First-principles data

BaIr2Sn2 in P4/nmm, tetragonal, (100) surface, 9.1 Å thick film by hybrid DFT (HSE06) (remark: doubtful: it includes the strain energy of another functional's geometry) -> surface energy σ 0.92 J m⁻²
Co3Cu in P4/mmm, tetragonal, (110) surface, 5.2 Å thick film by hybrid DFT (HSE06) (remark: doubtful: the cells may be in different spin or electronic states, so their differences needn't come from the stated change) -> E_vac − EF 4.25 eV
LaRu2GeSi in I4mm, tetragonal, (100) surface, 4.2 Å thick film by DFT (r2SCAN) -> E_vac − EF 4.06 eV
ScNi2Zn in P4/mmm, tetragonal, (110) surface, 6.6 Å thick film by hybrid DFT (HSE06) -> calculated bandgap energy 0.00 eV